Q: What does hybrid DFT (HSE06) give for an O vacancy with added 2 F near the interface of amorphous HfO2 on amorphous In3GaZn2O8 (0.1 Å into the amorphous HfO2 from interface 1) (remark: one site in one model; shallow levels aren't counted)?
A: The stable charge state q at EF = EV (amorphous In3GaZn2O8) is 1 e and the stable charge state at the CBM of amorphous In3GaZn2O8 is 0.00 e.

Q: What does hybrid DFT (HSE06) give for missing O atom near the interface of amorphous Al2O3 with amorphous In3GaZn2O8 (1.4 Å into the amorphous In3GaZn2O8 from interface 2, at a site bonded to 1 Ga + 2 In + 1 Zn) (remark: one site in one model; shallow levels aren't counted; a lower structure may be missing)?
A: The stable charge state q at EF = EV (amorphous In3GaZn2O8) is 2 e and the stable charge state at the CBM of amorphous In3GaZn2O8 is 0.00 e.